{"formula": "zircon (ZrSiO4)", "case": "sulfur replacing oxygen", "xc": "r²SCAN", "dNN(S–O) at q = +4 [Å]": 1.62, "magnitude of the S displacement from its lattice site for defect charge +4 [Å]": 1.11, "dNN(S–O) at q = +2 [Å]": 1.69, "magnitude of the S displacement from its lattice site for defect charge +2 [Å]": 0.82, "dNN(S–Si) at q = 0 [Å]": 1.99, "magnitude of the S displacement from its lattice site for defect charge 0 [Å]": 0.37}